DFT results

Calculations on K2Li(SCN)3 (space group Pna21) with DFT-r2SCAN yield a n(S 3p) per atom summed over filled states of 4.4 and a centre of gravity of the occupied S 3p states with respect to the top of the valence band of -1.70 eV.
Calculations on Cu3InS4Ti (space group P21/m) with DFT-r2SCAN yield a n(Cu 3d) per atom summed over filled states of 9.7, a centre of gravity of the occupied Cu 3d states with respect to the top of the valence band of -2.31 eV, a n(In 5s) per atom summed over filled states of 1.9, a centre of gravity of the occupied In 5s states with respect to the top of the valence band of -3.11 eV, a n(In 5p) per atom summed over filled states of 0.9 and a n(Ti 3d) per atom summed over filled states of 2.8.
Calculations on Fr2SnBi2 (space group Ibam) with r2SCAN+rVV10 yield a n(Sn 5s) per atom summed over filled states of 1.4, a centre of gravity of the occupied Sn 5s states with respect to the top of the valence band of -7.31 eV, a n(Sn 5p) per atom summed over filled states of 2.5, a n(Bi 6s) per atom summed over filled states of 1.8, a centre of gravity of the occupied Bi 6s states with respect to the top of the valence band of -10.36 eV and a n(Bi 6p) per atom summed over filled states of 3.9.
Calculations on F11Ge2Sr (space group Ima2) with DFT-r2SCAN yield a n(Ge 4s) per atom summed over filled states of 0.5, a centre of gravity of the occupied Ge 4s states with respect to the top of the valence band of -6.56 eV, a n(Ge 4p) per atom summed over filled states of 0.7, a centre of gravity of the occupied Ge 4p states with respect to the top of the valence band of -3.69 eV, a n(F 2p) per atom summed over filled states of 5.5 and a centre of gravity of the occupied F 2p states with respect to the top of the valence band of -1.83 eV.